DFT results

[r²SCAN] monoclinic ZrTiGe₂Si₂ [C2]: electron-phonon coupling constant λ = 0.376, electrons' mean free path at 300 K = 9.609 nm
[r²SCAN] Nb2WTaC4 [Cm]: electron-phonon coupling constant λ = 0.673, electrons' mean free path at 300 K = 2.263 nm
[r²SCAN] BaLaN4 [C2]: electron-phonon coupling constant λ = 0.449, electrons' mean free path at 300 K = 5.081 nm
[r²SCAN] ScIrAg6 [Fm-3m]: electron-phonon coupling constant λ = 0.303, electrons' mean free path at 300 K = 5.091 nm
[r²SCAN] orthorhombic Ta₂ZrAsP₂ [Amm2]: electron-phonon coupling constant λ = 0.480, electrons' mean free path at 300 K = 3.088 nm
[PBEsol] orthorhombic Sr₂InSi [Amm2] (remark: doubtful): electron-phonon coupling constant λ = 0.206, electrons' mean free path at 300 K = 7.070 nm
[r²SCAN] orthorhombic Sc₂TiN₃ [Immm], on the lattice of Sc2ZrN3: electron-phonon coupling constant λ = 0.626, electrons' mean free path at 300 K = 3.993 nm
[r²SCAN] monoclinic Sr₂PdIn₃ [Cm]: electron-phonon coupling constant λ = 0.274, electrons' mean free path at 300 K = 12.46 nm